## α-cristobalite SiO2(101) with 4.9 single silanols per nm², band of the Si-O stretch of OH bonded to Hf and Si (one mode per cell) at the reacting site after the step Si-O-H* + HfCl4 → Si-O-HfCl3* + HCl (earlier: SiCl4 binds at O-H and loses Cl as HCl, then H2O replaces the grafted group's Cl with OH, releasing HCl (three times)), 1.6 nm² cell
DFT-PBEsol results
remark: the product may have lower forms
d_avg of the bonds involved in the stretching mode: 1.683 Å